First-principles data

Ni3Si (space group Pm-3m), interstitial C next to a vacancy of Ni by PBEsol + defect scattering theory (remark: not checked against measurements; may not be converged with the cell's size) -> residual resistivity per atomic percent in the dilute limit 60.0 μΩ cm per at.%